DFT results

Compound, Symmetry, Case, Functional, Remark, Result
AuAgTe4, P2/c, -4.5% biaxial strain in the (100) plane, DFT (PBEsol), doubtful, strain-induced change in total energy 18.57 meV atom⁻¹
Cd3SeTe2, "P3m1, No. 156", uniaxial strain ε = +1% along [1-100], bond-order (force field), -, strain-induced change in total energy 0.465 meV atom⁻¹; σ_uniaxial (tensile > 0) 0.476 GPa
GeC, P3m1, "-4.5% biaxial strain in the (0001) plane, other dimensions held", MACE-MPA-0 (machine-learned potential), -, strain-induced change in total energy 73.28 meV atom⁻¹; mean in-plane stress (negative in compression) -22.94 GPa
ordered Mg0.4Zn0.6O, "Cm, No. 8", biaxially strained by +1.2% in the (001) plane, rigid-ion Morse (force field), -, strain-induced change in total energy 1.111 meV atom⁻¹; mean in-plane stress (negative in compression) 1.228 GPa
Ga7P6As, R3m, +2.25% shear strain between [0001] and [1-100], GFN1-xTB (tight binding), -, strain-induced change in total energy 1.223 meV atom⁻¹; shear stress 0.774 GPa
MgTaNbO6, "P-421m, No. 113", uniaxial strain ε = -2.4% along [001], DFT (r2SCAN), -, strain-induced change in total energy 7.150 meV atom⁻¹; σ_uniaxial (tensile > 0) -8.496 GPa
ordered AlP0.5As0.5, "R3m, No. 160", biaxially strained by -1.2% in the (0001) plane, PET-OMat-S (machine-learned potential), -, strain-induced change in total energy 3.318 meV atom⁻¹; mean in-plane stress (negative in compression) -2.052 GPa
ordered SnS1.25Se0.75, "R3m, No. 160", uniaxial strain ε = -1.5% along [1-100], PET-OMAD-S (machine-learned potential), -, strain-induced change in total energy 1.125 meV atom⁻¹; σ_uniaxial (tensile > 0) -1.026 GPa